zinc-blende Si₀.₅Ge₀.₅, boron-fluorine pair (B(Si)–Fᵢ), an ordered alloy, charge -1, spin 1/2, about C3v symmetry, nucleus: Ge with 1 F at 2.20 Å and 3 Si at 2.36 Å, with the most spin
functional: HSE06
remark: this charge is never the stable one; probably depends on the cell's size; the isotropic part lacks core polarization
⁷³Ge Fermi contact hyperfine interaction: -55.8 MHz
anisotropic ⁷³Ge hyperfine coupling constant b (A∥ = a + 2b): -15.7 MHz

diamond-cubic Ge, indium-sulfur pair (InGe–SGe), at the measured lattice, charge 0, spin 1/2, about C3v symmetry, nucleus: Ge with 4 Ge at 2.45 to 2.46 Å, 2.45 Å from the atom with the most spin, mean of 6 alike
functional: r2SCAN on HSE06 geometries
remark: the cell is far too small for this state; sensitive to the k-mesh; the isotropic part lacks core polarization
⁷³Ge Fermi contact hyperfine interaction: -7.40 MHz
anisotropic ⁷³Ge hyperfine coupling constant b (A∥ = a + 2b): -0.46 MHz

cubic Y2O3 [Ia-3], Al on Y's site next to Ge on Y's site, charge 0, spin 1/2, on the Y site with 6 O at a mean 2.28 Å and the Y site with 6 O at a mean 2.28 Å, about C1 symmetry, nucleus: Ge with 3 O at 1.82 to 1.89 Å, part of the defect and with the most spin
functional: HSE06
remark: this charge is never the stable one; the isotropic part lacks core polarization
⁷³Ge Fermi contact hyperfine interaction: -808 MHz
anisotropic ⁷³Ge hyperfine coupling constant b (A∥ = a + 2b): -16.9 MHz

rutile GeO2 [P42/mnm], Cu on Ge's site, charge +1, spin 2, about C2v symmetry, nucleus: Ge with 6 O at 1.82 to 1.98 Å, 2.94 Å from the atom with the most spin, mean of 2 alike
functional: r2SCAN on HSE06 geometries
remark: not a gapped ground state in this method; the isotropic part lacks core polarization
⁷³Ge Fermi contact hyperfine interaction: 3.88 MHz
anisotropic ⁷³Ge hyperfine coupling constant b (A∥ = a + 2b): -0.09 MHz

wurtzite AlN [P63mc], Ge on Al's site next to Zn on Al's site, charge +1, spin 1/2, about C1 symmetry, nucleus: Ge with 4 N at 1.83 to 1.88 Å, part of the defect, 3.76 Å from the atom with the most spin
functional: DD-PBE0 on HSE06 geometries
remark: the isotropic part lacks core polarization
⁷³Ge Fermi contact hyperfine interaction: 0.80 MHz
anisotropic ⁷³Ge hyperfine coupling constant b (A∥ = a + 2b): -0.06 MHz

hexagonal La2O3 [P-3m1], Ge on La's site, charge 0, spin 1/2, about C3v symmetry, nucleus: Ge with 4 O at 1.89 to 1.93 Å, part of the defect and with the most spin
functional: HSE06
remark: this charge is never the stable one; the isotropic part lacks core polarization
⁷³Ge Fermi contact hyperfine interaction: -709 MHz
anisotropic ⁷³Ge hyperfine coupling constant b (A∥ = a + 2b): -12.6 MHz

alpha-Al2O3 [R-3c], Ge on Al's site next to Y on Al's site, charge 0, spin 1/2, about C3 symmetry, nucleus: Ge with 6 O at 1.98 to 2.12 Å, part of the defect and with the most spin
functional: r2SCAN on HSE06 geometries
remark: this charge is never the stable one; the isotropic part lacks core polarization
⁷³Ge Fermi contact hyperfine interaction: -1607 MHz
anisotropic ⁷³Ge hyperfine coupling constant b (A∥ = a + 2b): -0.54 MHz

4H-SiC, boron-germanium pair (BC–GeSi), 4H polytype, charge +1, spin 1, on the hexagonal site of Si and the quasi-cubic site of C, about C1 symmetry, nucleus: Ge with 3 C at 1.94 to 1.96 Å and 1 B at 2.04 Å, part of the defect, 2.04 Å from the atom with the most spin
functional: r2SCAN on HSE06 geometries
remark: the ground state is unsure; the isotropic part lacks core polarization
⁷³Ge Fermi contact hyperfine interaction: 4.40 MHz
anisotropic ⁷³Ge hyperfine coupling constant b (A∥ = a + 2b): -3.91 MHz

β-Ga2O3 [C2/m], Ge on Ga's site next to interstitial O, charge 0, spin 1/2, on the Ga site with 4 O at a mean 1.84 Å, about C1 symmetry, nucleus: Ge with 5 O at 1.79 to 1.88 Å, part of the defect, 1.88 Å from the atom with the most spin
functional: HSE06
remark: this charge is never the stable one; the isotropic part lacks core polarization
⁷³Ge Fermi contact hyperfine interaction: 9.68 MHz
anisotropic ⁷³Ge hyperfine coupling constant b (A∥ = a + 2b): -0.34 MHz

monoclinic ZrO2 [P21/c], Ge on Zr's site next to Hf on Zr's site, charge +1, spin 1/2, about C1 symmetry, nucleus: Ge with 6 O at 1.85 to 2.15 Å, part of the defect, 2.88 Å from the atom with the most spin
functional: DD-PBE0 on HSE06 geometries
remark: the isotropic part lacks core polarization
⁷³Ge Fermi contact hyperfine interaction: -0.46 MHz
anisotropic ⁷³Ge hyperfine coupling constant b (A∥ = a + 2b): -0.10 MHz

α-quartz SiO2 [P3221], Ge on Si's site next to S on O's site, charge +1, spin 1/2, about C1 symmetry, nucleus: Ge with 3 O at 1.70 to 1.72 Å and 1 S at 2.25 Å, part of the defect, 2.25 Å from the atom with the most spin
functional: PBEsol on HSE06 geometries
remark: the isotropic part lacks core polarization
⁷³Ge Fermi contact hyperfine interaction: 9.78 MHz
anisotropic ⁷³Ge hyperfine coupling constant b (A∥ = a + 2b): 0.40 MHz